B3LYP-D4/C-PCM gives the second activated complex formed as F⁻ breaks the Si–N bond of SiF3-N(CH3)2 (a cluster mimicking SiCN) in aqueous solution (3 further explicit waters, etchant at 1 mol/L, associative path; at this point: Si-O forms) a length of the Si–N bond to the leaving group of 1.746 angstrom, an imaginary frequency magnitude of 84 cm^-1, a bond-forming Si–O distance of 2.902 angstrom and an entering group–reaction centre–leaving group angle of 176 deg.

B3LYP-D4/C-PCM predicts that the sixth transition state in the aqueous cleavage of the Si-N bond of Si(OSiH3)2(NH2)-NHSiH3 (a cluster model of silicon oxynitride) by HF with H3PO4 (3 further explicit waters, etchant at 1 mol/L, its parts already together, associative path; at this point: H transfer) has a length of the Si–N bond to the leaving group of 1.964 angstrom and an imaginary frequency magnitude of 541 cm^-1.